Calculated properties

RPBE gives the Cl-decorated Σ9 [1-10] (221) symmetrical tilt GB in CsCl-type RuAl (Cl on Al sites) (segregant areal density 1.25 nm^-2) (remark: not checked against measurements) a segregation energy from the same sort of site in bulk RuAl (negative if bound) at the most stable site of -1.09 eV.